Computed values

[MACE-MPA-0 (machine-learned potential)] trigonal Cu4 Rh3 Ta3 (space group P3m1): formation energy = 0.1 eV/atom
[PET-OMat-S (machine-learned potential)] CdS2O7 (space group P-1): K0 = 26 GPa
[PET-MAD-S 1.6 (machine-learned potential)] monoclinic Ge2 S3 Sn4 Te3 (space group P2/m), at 6 GPa: mean atomic volume = 25 Å^3/atom
[SevenNet-l3i5 (machine-learned potential)] tetragonal Pt3 Ru1 Si4 Y2 (space group P4̄m2): K0 = 159 GPa
[PBEsol] cubic In1 La3 O1 (space group Pm3̄m), on the lattice of Gd3InO: mean NN distance = 2.586 Å, mean La-site bond distance (CN = 2) = 2.388 Å
[AM05] NaCuSe (space group Cmme), +2% biaxial strain in the (001) plane: E_strained − E_unstrained = 1.212 meV per atom, direction-averaged in-plane stress σip (positive for tension) = 0.456 GPa
[HSE06] orthorhombic Au1 Sn1 (space group Immm): calculated bandgap = 0.0 eV; vs measured: Au1 Sn1 (B8_1, P63/mmc): band gap = 0 eV (a metal, no gap)
[HSE06] Ni12AlP3 (space group P4/mmm), at 3 GPa: density of electronic states g(E) within roughly 0.4 eV on either side of the Fermi level = 0.391 states/eV per atom
[r²SCAN] trigonal Al3 As4 In3 P2 (space group P3m1), +1.5% biaxial strain in the (0001) plane: effective mass of electrons = 0.09 m₀
[HSE06+D3(BJ)] triclinic C₅₄H₅₈Ge₂ (space group P1̄): calculated lowest direct band-gap energy E_dir = 1.133 eV, hole eff. mass (directional harmonic avg.) = 1.554 m₀
[r²SCAN] monoclinic Cu1 Li2 S4 Sb1 (space group Pc): cell length a = 6.373 Å, b = 6.694 Å, lattice constant c = 10.10 Å, D_calc = 3.240 g/cc, mean NN distance = 2.335 Å, conventional-cell β = 128.9 degrees
[GLLB-SC] monoclinic C₄H₄Br₂HgN₂ (space group C2/c) (remark: doubtful): hole eff. mass (directional harmonic avg.) = 1.021 m₀
[r²SCAN] tetragonal Hf1 In5 Ir1 (space group P4/mmm): cell length a = 4.583 Å, lattice constant c = 7.234 Å, D_calc = 10.33 g/cc, mean NN distance = 2.847 Å
[PBEsol] trigonal Hg1 S2 Sn1 (space group P3̄m1): lowest zone-center optical phonon frequency (negative if imaginary) = 14.08 cm^-1
[r²SCAN] NaLiRu2O6 (space group C2): density of electronic states g(E) within roughly 0.2 eV on either side of the Fermi level = 0.395 states/eV per atom
[r²SCAN] PdCoNiAuIn6 (space group Pm), +1.5% biaxial strain in the (001) plane: longest In–X distance (X = first-shell neighbor) = 3.439 Å, lattice strain Δd/d0 of the (001) planes = -1.305 %
[PBEsol] S4 Se1 Sn3 Te1, isolated sheet (remark: doubtful): ionisation energy = 6.0 eV
[r²SCAN] orthorhombic Al5 As8 Ga3 (space group Pmm2): mean atomic volume = 23 Å^3/atom
[HSE06] orthorhombic Ag1 Al2 Cu2 Pt3 (space group Pmmm): calculated bandgap = 0.0 eV
[r²SCAN] monoclinic K1 La1 O6 Ru2 (space group C2/m): largest local spin magnetic moment μ_spin = 1.321 Bohr magnetons
[optB86b-vdW+SOC] cubic Co1 Ir1 Mg1 Sn1 (space group F4̄3m), on the lattice of MgRuIrSn: density of electronic states g(E) within roughly 0.2 eV on either side of the Fermi level = 0.495 states/eV per atom, largest local spin magnetic moment μ_spin = 0.439 Bohr magnetons, maximum absolute m_orb over all atomic sites = 0.011 Bohr magnetons
[LDA] tetragonal Fe1 Ni1 (space group P4₂/mmc), started as Pmmm: magnetic moment per atom = 1.6 μB per atom; vs measured: Fe0.5Ni0.5 (alloy, Fm-3m): saturation moment per atom = 1.56 μB (single crystal, 300 K, disordered, volume magnetization)
[PBEsol] BeCd3Se2Te2 (space group Pmm2), on the lattice of BeHg3Se2Te2: calculated lowest direct band-gap energy E_dir = 0.607 eV
[PBEsol] CuZnHgBSe4 (space group I-4), -0.5% uniaxial strain along [100]: hole eff. mass (directional harmonic avg.) = 0.169 m₀, E_strained − E_unstrained = 0.097 meV per atom, uniaxial stress (tension positive) = -0.285 GPa
[r²SCAN] Ta2CoAl4 (space group Cm): density of electronic states g(E) within roughly 0.2 eV on either side of the Fermi level = 0.379 states/eV per atom, degree of spin polarisation around EF = -5.63 %, largest local spin magnetic moment μ_spin = 1.462 Bohr magnetons
[PBEsol] Zr3Ga3Al2 (space group Pmmm): θD^el = 413.1 K
[HSE06] orthorhombic La1 Mn2 N1 Sn2 (space group Cmmm): calculated bandgap = 0.0 eV
[RPA@r2SCAN] cubic Li1 Nb1 Rh1 Tl1 (space group F4̄3m) (remark: doubtful: it includes the strain energy of another functional's geometry): formation energy = -0.2 eV/atom
[r2SCAN+rVV10] monoclinic CHN₅O₃ (space group Cc), -2.4% uniaxial strain along [001], other dimensions held: hole eff. mass (directional harmonic avg.) = 4.268 m₀
[Stillinger-Weber (force field)] Cd2Hg4S3Se3 (space group Cm), -0.8% biaxial strain in the (100) plane: E_strained − E_unstrained = 0.909 meV per atom, direction-averaged in-plane stress σip (positive for tension) = -0.677 GPa
[r2SCAN+rVV10] monoclinic Sn1 Te4 W1 (space group Cm): D_calc = 7.810 g/cc, mean NN distance = 2.769 Å, cell length a = 13.16 Å, b = 3.694 Å, lattice constant c = 7.267 Å, conventional-cell β = 101.9 degrees
[TM] rhombohedral Ag1 Al1 F6 (space group R3̄) (remark: doubtful: it includes the strain energy of another functional's geometry): formation energy = -2.2 eV/atom